Ga$_{2}$O$_{3}$ in the amorphous state, O atom (bonded to 3 Ga; 3.69 Å from the defect) at interstitial H (charge +1; as a hydroxyl; nearest metals Ga at 2.4 Å, Ga at 2.7 Å, Ga at 3.1 Å, Ga at 3.3 Å and Ga at 3.3 Å) by LAK on r²SCAN geometries (remark: such values missed their lab check; a learned potential made the glass) => NQCC C_Q for ¹⁷O 4.43 MHz